Calculated properties

GaN [P63mc], Na on Ga's site at the perfect basal screw dislocation, Burgers vector 1/3⟨11-20⟩, line along ⟨11-20⟩, core structure: shuffle set, in the middle of a six-membered ring, one defect per 12.7 Å of line; r²SCAN (remark: not checked against measurements); (0/-1) transition level above the bulk valence band maximum for the defect at the dislocation core: 0.67 eV; (-1/-2) transition level above the bulk valence band maximum for the defect at the dislocation core: 1.13 eV; bulk defect level (+1/0) above E$_v$: 0.10 eV; bulk defect level (0/-1) above E$_v$: 0.45 eV; bulk defect level (-1/-2) above E$_v$: 0.88 eV
hexagonal SiC (4H, P6₃mc) with 1.3×10²¹ Mn atoms/cm³ occupying 2.78% of the Si positions, charge-neutral periodic doping, quasicubic site bonded to 4 carbon atoms, cell fixed to the undoped r2SCAN lattice, dopant site symmetry 3m, no spin-orbit interaction; TASK on r2SCAN geometries (remark: not checked against measurements); computed intrinsic band gap of the host material: 2.955 eV
clean rutile SnO$_2$(110) slab, ordered monolayer of the carboxylic acid C8H8O2 (R-COOH → RCOO* + H*, R = benzyl, H* on a surface anion), 2.33 × 10¹⁴ molecules/cm², 1 per cell; rev-vdW-DF2 (remark: sensitive to the slab's thickness); average number of bonds to the surface: 2 per molecule; mean bond length between adsorbate O and surface Sn: 2.19 Å
[Ge(C$_9$H$_6$NO)(OH)$_5$]²⁻ in aqueous solution, octahedral, singlet, ligand bound by 1 phenolic O; ligand, in any protonation state: 8-hydroxyquinolinate; ωB97M-V/SMD//B3LYP-D4 with no outer waters; partial charge on Ge from IAO population analysis: 1.63 e; intrinsic atomic orbital charge on the 8-hydroxyquinolinate ligand: -0.62 e; mean IAO charge of the hydroxo ligands: -0.60 e; IAO charge on the most positive H: 0.371 e
rutile TiO2 [P42/mnm], Pd on Ti's site, net spin 2 μB at charge +2 and 1 μB at charge +1; DD-r2SCAN (remark: the same atoms are lower as another defect; depends on the cell's size; from an extrapolated curve; such values missed their lab check); lattice relaxation energy in charge state +2, starting from the relaxed structure of charge state +1: 0.93 eV; dimensionless Huang–Rhys coupling constant S for the defect relaxing in charge state +2 from its charge +1 geometry: 29
reaction of SnH$_2$Cl$_2$ with H$_2$ to form SnH$_3$Cl and HCl in the gas phase; ωB97X-D3(BJ); entropy change from separated reactants to the transition state on the singlet potential energy surface at 298 K and 1 bar: -110.9 J/(mol K); zero-point vibrational energy contribution to the enthalpy of activation from separated reactants along the singlet path: 7.8 kJ mol⁻¹
sapphire (Al$_2$O$_3$), La$_{\mathrm{Al}}$–Zr$_{\mathrm{Al}}$ center, charge 0, spin 1/2, about C3 symmetry, nucleus: Al with 6 O at 1.83 to 2.00 Å, 2.89 Å from the atom with the most spin, mean of 3 alike; HSE06 (remark: the isotropic part lacks core polarization); aluminum-27 A-tensor principal value closest to zero: 3.81 MHz; ²⁷Al principal hyperfine constant A$_{ii}$ (middle in magnitude): 3.95 MHz; largest-magnitude principal component of A(²⁷Al): 5.34 MHz
V_Ge near the interface of HfO$_2$/SiO$_2$ on Si$_{0.75}$Ge$_{0.25}$(001) strained to Si, Si$_{0.75}$Ge$_{0.25}$ side of interface 4 (lower (001) face, against SiO$_2$), 3.1 Å deep, coordinated by 2 Ge + 2 Si; TASK (remark: one site in one model; shallow levels aren't counted); stable defect charge at E$_F$ − E$_V$ = 0, with E$_V$ that of Si$_{0.75}$Ge$_{0.25}$: 0.00 e; stable charge state for the Fermi level at the Si$_{0.75}$Ge$_{0.25}$ conduction band minimum: -2 e
hydroxyl-terminated monoclinic HfO$_2$($\bar{1}$11) with 2.3 terminal and 2.3 bridged OH per nm², band of the symmetric Si-Cl stretch of Cl bonded to Si (mixed with the Hf-O stretch of O bonded to three Hf and Si; skeletal bend at Si bonded to two Cl, two O and Si; the lower in wavenumber of 2 such; one mode per cell) at the reacting site after the step O-H* + Si2Cl6 → O-Si(SiCl3)Cl2* + HCl (SiCl3 = trichlorosilyl), slab model with a cell area of 1.3 nm²; rev-vdW-DF2 (remark: the product may have lower forms); ⟨d⟩ of the stretching bonds: 2.067 Å
bare (001) surface of C54-TiSi$_2$, Cl atom (bonded to Ti of the surface) of reacted SiMe2Cl2 (split into C2H6ClSi (on Si and Ti) and Cl (on Ti)), θ = 0.64 nm⁻²; r2SCAN ΔSCF on r2SCAN+rVV10 geometries (remark: not checked against measurements; the thin slab distorts; the surface is metastable, as it has a lower form; other products may be lower); core-level Cl 2p3/2 binding-energy shift (relative to Cl bonded to Si in gaseous SiMe2Cl2, after adding the adsorbate-free surface's work function): -3.91 eV; initial-state part of the Cl 2p3/2 shift (relative to Cl bonded to Si in gaseous SiMe2Cl2, after adding the adsorbate-free surface's work function): -1.10 eV; final-state (screening) part of the Cl 2p3/2 shift (relative to Cl bonded to Si in gaseous SiMe2Cl2, after adding the adsorbate-free surface's work function): -2.81 eV
transition state of the gas-phase ligand exchange Ni(CH2CHCH2)2 + SiH3N(CH3)2 → Ni(CH2CHCH2)(N(CH3)2) + SiH3CH2CHCH2, singlet PES, step 1/2; ωB97X-D3(BJ); unsigned imaginary frequency ν$_i$: 152 1/cm; nickel–silicon interatomic distance for the additional bond joining the reactants: 2.61 Å; Mayer bond order of the additional Ni–Si bond between the two reactants: 0.16; sum of Hirshfeld atomic charges Σq over the fragment from reactant 1: 0.19 e
a-Ga-Zn-O (cation ratio Ga:Zn = 1:2), O atom (bonded to 4 Zn at 1.94 to 2.02 Å), quenched sample no. 4, free of defects; HSE06 on r2SCAN geometries (remark: such values missed their lab check; a learned potential made the glass); ¹⁷O QCC (C_Q): -2.52 MHz
Ir(111) slab with a p(2×2) array of O adatoms in threefold fcc positions (¼ monolayer), C atom (bonded to 3 H and Si) of intact adsorbed SiMeCl3, θ = 0.98 nm⁻²; RPBE ΔSCF on r2SCAN+rVV10 geometries (remark: not checked against measurements; at best metastable, as a reacted form is lower); core-level C 1s binding-energy shift (relative to C bonded to 3 H and Si in gaseous SiMeCl3, after adding the adsorbate-free surface's work function): -0.90 eV
Ge(100)-(2×1), with one OH and one H on each dimer, and every OH on the same side of the row, etch step (*Ge)2(*GeH)Ge(OH) + HCl(g) → (*Ge)(*GeH)GeCl(OH) + *GeH (HCl breaking the Ge-Ge back bond), at the Ge that starts bonded to O at 1.80, Ge at 2.44, Ge at 2.45 and Ge at 2.52 Å, whose 2.45 Å bond breaks, 1.28 nm² cell; RPBE//r2SCAN+rVV10 (remark: not checked against measurements); energy of reaction (infinitely separated reactants to product): 0.39 eV; energy change on forming the product from the separated reactants at the most favourable site identified: 0.32 eV
gas-phase reaction Zr(OtBu)4 + H2S → Zr(OtBu)3(SH) + tBuOH; PBE0-D3(BJ) (remark: not checked against measurements); molar reaction entropy Δ_rS_m at 298 K and 1 bar: 16 J/(mol K)
glassy InGaZnO$_4$, O atom (bonded to 1 Ga and 2 Zn; 2.80 Å from the defect) at an O vacancy with one H 2.1 Å away (charge -1; as H on metal; the missing O was bonded to 1 Ga and 2 Zn; the metals nearest to the vacant site are Zn at 1.4 Å, Ga at 1.6 Å, Zn at 2.8 Å, Zn at 3.4 Å and Zn at 3.6 Å); HSE06 on r2SCAN geometries (remark: such values missed their lab check; a learned potential made the glass; metals trap two of the electrons, and in HSE06 such forms are almost never as stable as charge +1); ¹⁷O QCC (C_Q): -4.07 MHz
the gas-phase ligand exchange Ta((CH3)3CN)(N(CH3)2)3 + AlH(CH3)2 → TaH((CH3)3CN)(N(CH3)2)2 + Al(N(CH3)2)(CH3)2; collision-limit rate theory on ωB97M-V//ωB97X-D3(BJ) (remark: not checked against measurements; no saddle was found, and the real rate may be far lower; the pair may be trapped as a complex); upper bound on log10(k$_∞$/cm³ molecule⁻¹ s⁻¹) at 100 °C: -9.5; upper bound on log10(k$_∞$/cm³ molecule⁻¹ s⁻¹) at 200 °C: -9.5; upper bound on log10(k$_∞$/cm³ molecule⁻¹ s⁻¹) at 300 °C: -9.4; upper bound on log10(k$_∞$/cm³ molecule⁻¹ s⁻¹) at 400 °C: -9.4
hexagonal La2O3 [P-3m1], Al on La's site next to F on O's site, charge +1, at a 6-fold site of O, Cs symmetry, local vibrational mode: the 2nd highest of 4; r²SCAN; fractional contribution of the defect's aluminum atom to the kinetic energy of the mode: 0.43; fractional contribution to the mode's kinetic energy from the larger contributor of 2 oxygen atoms 1.80 Å from the defect's aluminum: 0.26; proportion of the vibrational mode's kinetic energy carried by an O neighbour 1.80 Å away from the Al of the defect (lesser share of 2 such neighbours): 0.24; angle of the mode eigenvector to the crystallographic c axis at the defect's aluminum atom: 90 degrees
HCO adsorbed on Mo(321) precovered with 6.3 Br per nm², 1.11 nm² cell; rev-vdW-DF2; net adsorbate charge (Bader partitioning of the electron density): -1.11 e; ΔWF on adsorption: 0.09 eV; highest harmonic vibrational frequency of the adsorbate: 2946 1/cm
the reaction SiH3I* → SiH2I* + H* on Si-terminated ZrSi2(021) (axes c < a < b); harmonic transition-state theory on rev-vdW-DF2 (remark: this method missed its lab check on barriers; a pose with a barely broken bond is lower); log10(k$_{rev}$/s⁻¹) at 300 °C, per site at unit coverages: 0.9
In diffusion along the Σ11 (113)[1$\bar{1}$0] symmetric tilt grain boundary in fcc Rh; RPBE (remark: the same calculation in r2SCAN missed its lab check); energy penalty for substitutional occupancy by In relative to its most stable state there: 0.00 eV; energy of the In–vacancy complex on Rh sites above the most stable In configuration there: 0.88 eV
Ni$_3$Al [Pm$\bar{3}$m], random distribution of Ni on the Al sublattice, defect site fraction 2.9/100 overall, 12% on Al sites, spin-polarized with FM initial guess; r2SCAN on PBEsol geometries (remark: any ferromagnetism of this host is weak, and may not be real; this functional tends to overestimate metals' moments); mean absolute value of the on-site magnetic moments m$_i$: 0.31 μB; maximum absolute atomic magnetic moment: 0.88 μB
MoCl$_4$* + H* → MoCl$_3$* + HCl* at the Si-terminated (110) facet of Mo$_3$Si with 14.8 H per nm² already preadsorbed, periodic surface cell of 1.35 square nanometres; rev-vdW-DF2 (remark: this method missed its lab check on clean surfaces' barriers; an adsorbed state may be short-lived; the layer rearranges into a higher form than its reference, and a lower one may exist; the barrier may be too low, as DFT didn't follow the whole path; only an estimate, as no saddle converged); barrier height from the separately adsorbed reactants: 2.62 eV
amorphous In-Ga oxide (In:Ga = 1:1), In atom (bonded to 6 O at 2.04 to 2.59 Å), defect-free, quenched sample 5; HSE06 on r2SCAN geometries (remark: such values missed their lab check, which had only other elements; a learned potential made the glass; the sign means little, as η is near 1); nuclear quadrupole interaction constant C_Q(¹¹⁵In): -322 MHz
rhombohedral perovskite LaAlO$_3$, Mg$_{\mathrm{Al}}$–Sr$_{\mathrm{La}}$ center, charge 0, atom: Sr with 12 O at 2.58 to 2.89 Å and 2 Al at 3.24 to 3.25 Å, part of the defect; PBEsol ΔSCF on r2SCAN geometries (remark: such values missed their lab check, which had only other elements); Sr 3d binding energy minus that of strontium substituting for lanthanum in charge state -1: 0.40 eV
clean rutile GeO$_2$(110) slab, ordered monolayer of the amine C12H27N (R-NH2 → RNH2*, R = dodecyl), 3.74 × 10¹⁴ molecules/cm², 2 per cell; rev-vdW-DF2 (remark: this kind of calculation missed its lab check; sensitive to the slab's thickness); height of the monolayer's topmost atom above that of the uncoated surface, excluding hydrogen atoms: 11.5 Å
In-Ga-Zn oxide (amorphous, 1:4:1 metal atomic ratio), Zn atom (with a share of the trapped electrons; neighbours O at 1.89, 1.95 and 2.09 Å; nearest metal In at 2.61 Å; 3.49 Å from the defect) at interstitial H (charge -1; as a hydroxyl; nearest metals Ga at 2.3 Å, Ga at 2.5 Å, Ga at 2.5 Å, Ga at 2.9 Å and In at 3.3 Å); LAK on r2SCAN geometries (remark: such values missed their lab check; a learned potential made the glass; metals trap two of the electrons, and in HSE06 such forms are almost never as stable as charge +1; includes a lasting rearrangement of the glass); ⁶⁷Zn NMR quadrupolar coupling parameter C_Q: 24.4 MHz; EFG asymmetry parameter η: 0.36
2D NbOI$_2$ (monolayer, NbOI$_2$ prototype), relaxed from an initially polar configuration at a biaxial strain of +4%; PBEsol (remark: not checked against measurements); repeat distance along the metal-oxygen chains: 4.014 Å; lattice constant along the halogen-bridged axis: 7.765 Å; thickness t between the top and bottom planes of atoms: 4.45 Å; metal dimerization, long minus short metal-metal distance across the halogen bridges: 1.271 Å; in-plane polarization P_2D: 188 pC/m; effective charge per metal atom averaged over the polar displacement: 8.7 e
bond-breaking step that turns adsorbed CH$_2$C into adsorbed CHC plus hydrogen adatom on Al/Ru-terminated RuAl(110); harmonic transition-state theory on optB88-vdW//rev-vdW-DF2 (remark: the same calculation in rev-vdW-DF2 missed its lab check on barriers); log10 of the rate constant of the forward reaction in s⁻¹ at 200 °C: 6.2; log10 of the rate constant of the forward reaction in s⁻¹ at 300 °C: 7.4; log10 of the rate constant of the forward reaction in s⁻¹ at 400 °C: 8.4; log10(k$_{rev}$/s⁻¹) at 300 °C, per site at unit coverages: 6.6
gas-phase reaction InH2(SiH3) → InH2 + SiH3; a collision-limit estimate on CCSD(T)//PBE0-D3(BJ) (remark: not checked against measurements); log10(k∞,max/s⁻¹) at 200 °C: -11.8; log10(k∞,max/s⁻¹) at 300 °C: -6.8; log10(k∞,max/s⁻¹) at 400 °C: -3.3
three-step thermal ALD of Ni on the Ni(111) surface with sequential Ni(CO)$_4$, O$_2$ and H$_2$ exposures, doses: 10 Pa for 2 s then 100 Pa for 10 s then 100 Pa for 10 s, with 5 s purges; a mean-field microkinetic model on rev-vdW-DF2 (worse than guessing on published processes) (remark: this model missed its lab check; may miss an oxide, with no Hubbard U; the model has no sink for the precursor's carbon, so any that stays limits growth; no sign that the precursor is stable; saturation is unsure, as dense layers rebuild the surface; rests on which adsorbates are assumed to crowd each other; the film may be impure); top of the ALD temperature window over a 50 to 400 °C sweep: 75 °C
S diffusion along the coincidence interface of Cu(111) with two sheets of graphene, 12:13 interface supercell, layers twisted by 16.1°, graphene lattice strained -1.5% and -1.5%; r2SCAN+rVV10 (remark: the same calculation in r2SCAN missed its lab check; an idealized interface); energy penalty for substitutional occupancy by S relative to its most stable state there: 0.00 eV; energy of the S–vacancy complex on Cu sites above the most stable S configuration there: 0.53 eV; E(S interstitial or interstitialcy) − E(most stable S state there): 0.83 eV